First-principles data

bare TiN(100) slab, (2,4-dimethylpentadienyl)(ethylcyclopentadienyl)ruthenium adsorbed on a full inhibitor layer of ethanol (bound by EtOH → C2H5O* + ½ H2; 6.7 per nm²), less one molecule per cell,, 1.78 nm² surface unit cell
functional: r2SCAN+rVV10
minimum Ru(molecule)–H(inhibitor) distance: 3.11 Å
Δz of the precursor's Ru from the undisturbed layer's top heavy atom, positive above it: 2.6 Å
net charge of the adsorbed molecule by Bader charge analysis: 0.02 e